Calculated properties

r2SCAN+rVV10 run on tetragonal La5 Sr1 Te8 (space group #82) (remark: metallic, and in good metals electrons carry most of the heat) finished: B/G ratio = 1.95, longitudinal wave velocity = 3.66 km s⁻¹, transverse sound velocity = 2.02 km s⁻¹, Debye-averaged speed of sound = 2.25 km s⁻¹, Debye temperature = 210 K, lower limit of lattice thermal conductivity = 0.42 W/(m K)
r2SCAN run on Ba3Bi2ThO9 (space group P-3m1) finished: calculated band gap = 0.0 eV
r2SCAN run on CuAl2S4 (space group I-42m) finished: average Bader volume of Cu = 13.4 Å3, average Bader volume of Al = 5.2 Å3, average Bader volume of S = 29.5 Å3
r2SCAN run on rhombohedral Ba2 Ga6 Ir1 Pd1 (space group #166) finished: rigidity modulus = 37.3 GPa, elastic modulus = 96.5 GPa, Poisson's coefficient ν = 0.29, crystal density = 7.36 g/cc, incompressibility K = 77.1 GPa, universal anisotropic index = 1.2
r2SCAN+U run on Cs3Na2PuCl9 (space group P-3m1) finished: barycentre of the filled part of the Cl 3p band referenced to the valence band edge E_v = -1.79 eV
r2SCAN run on monoclinic N1 P2 S3 Y6 (space group #12) finished: λ_dip (reflectance) = 570 nm, reflectance at the dip minimum = 8 %
r2SCAN run on tetragonal Ga1 Mg1 Sn2 Sr1 (space group #119) finished: CIELAB lightness L* = 79, a* (CIELAB colour) = -2, b* = -1, C* (CIELAB color) = 2
r2SCAN run on cubic Ni6 Sc3 Zn2 (space group #229) finished: plasma frequency = 2.65 eV, √⟨v_F²⟩ = 2.99 ×10⁵ m/s, λ × ρ_0 = 21.6 ×10⁻¹⁶ Ω m²
r2SCAN run on orthorhombic Cu3 In1 S4 (space group #31) finished: hyperbolic bandwidth = 0.00 eV, interband ε_2 averaged over 800–2500 nm = 12
r2SCAN run on hexagonal Sb3 Si1 Ti5 (space group #193) (remark: metallic, and in good metals electrons carry most of the heat) finished: B/G ratio = 1.61, longitudinal wave velocity = 5.88 km s⁻¹, transverse sound velocity = 3.43 km s⁻¹, Debye-averaged speed of sound = 3.80 km s⁻¹, Debye temperature = 435 K, lower limit of lattice thermal conductivity = 1.0 W/(m K)
r2SCAN run on AgScS2 (space group R3m) finished: hole effective mass in the ab plane = 0.58 m0, m_h* along c = 0.90 m0
r2SCAN run on Pt3In2 (space group P63/mmc) finished: 11 component of the elastic stiffness tensor in Voigt notation = 286 GPa, 12 component of the elastic stiffness tensor in Voigt notation = 126 GPa, 13 component of the elastic stiffness tensor in Voigt notation = 75.7 GPa, 33 component of the elastic stiffness tensor in Voigt notation = 209 GPa, 44 component of the elastic stiffness tensor in Voigt notation = 43.8 GPa
r2SCAN run on hexagonal Ac1 Ag4 Ba1 (space group #191) finished: n(Ba 5p) per atom summed over filled states = 6.0, centroid of the occupied Ba 5p PDOS (E_F = 0) = -14.28 eV, n(Ac 6d) per atom summed over filled states = 2.4, centroid of the occupied Ac 6d PDOS (E_F = 0) = -2.37 eV, n(Ac 5f) per atom summed over filled states = 0.4, centroid of the occupied Ac 5f PDOS (E_F = 0) = -2.54 eV
r2SCAN run on hexagonal Al3 Ca5 Ga2 Sn1 (space group #187) finished: Fermi-level density of states g(E_F) in the presence of SOC = 0.38 per eV per atom
r2SCAN run on tetragonal Li7 Mn1 N4 (space group #137) finished: n(Mn 3d) per atom summed over filled states = 5.1, barycentre of the filled part of the Mn 3d band referenced to the valence band edge E_v = -4.03 eV, n(N 2p) per atom summed over filled states = 4.6, barycentre of the filled part of the N 2p band referenced to the valence band edge E_v = -3.22 eV
r2SCAN run on orthorhombic Cr1 Ga2 O8 Sb1 (space group #65), 121Sb Mössbauer spectrum finished: Sb IS vs. InSb = 8.00 mm/s, antimony nuclear quadrupole coupling e²Qq = 4.47 mm/s, principal component of the electric field gradient at the antimony site = 10.2 ×10²¹ V/m², asymmetry parameter of the electric field gradient at Sb = 0.98
r2SCAN shifted to the HSE06 gap run on Sr3Ta2O8 (space group C2/c) finished: photon energy at which the direct absorption coefficient reaches 1 μm⁻¹ = 5.81 eV, calculated onset energy in excess of the band gap E_g = 0.19 eV, photon energy at which the direct absorption coefficient reaches 10 μm⁻¹ = 6.16 eV, direct absorption coefficient at 589 nm = 0.00 per μm, theoretical maximum power conversion efficiency of a 0.5 μm thick solar cell from direct absorption = 0.0 %
r2SCAN run on trigonal Ba1 F6 Hg2 (space group #162) finished: effective mass of electrons = 0.66 m0
r2SCAN run on orthorhombic Pt4 Sc2 Si3 (space group #64) finished: enthalpy of formation = -1.1 eV per atom
r2SCAN+rVV10 run on orthorhombic Ca1 Cl5 Cs2 Na1 (space group #36) finished: Na–Cl nearest-neighbor distance = 2.59 Å, Ca–Cl nearest-neighbor distance = 2.74 Å, Cs–Cl nearest-neighbor distance = 3.29 Å
r2SCAN run on orthorhombic As1 Ta2 (space group #58) finished: enthalpy of formation = -0.5 eV per atom
r2SCAN+rVV10 run on triclinic C21H13BF2N2S (space group #2) finished: m_e* at 12° from [10−1] = 2.7 m0, m_e* at 30° from [111] = 5.4 m0, effective electron mass along a direction 8° from [010] = 8.5 m0
r2SCAN+rVV10 run on monoclinic Ca3 Pd2 Sr1 (space group #12) finished: n(Pd 4d) per atom summed over filled states = 9.7, centroid of the occupied Pd 4d PDOS (E_F = 0) = -2.90 eV
r2SCAN run on tetragonal Au4 Cu5 Ni1 (space group #123) finished: Ni–Cu nearest-neighbor distance = 2.44 Å, Cu–Au nearest-neighbor distance = 2.69 Å